Calculated properties

zinc-blende HgTe (-3% biaxial strain in the (110) plane, other dimensions held) was studied in Stillinger-Weber (force field), where its energy relative to the unstrained cell equals 18.85 meV/atom and its mean in-plane stress, positive in tension equals -3.146 GPa.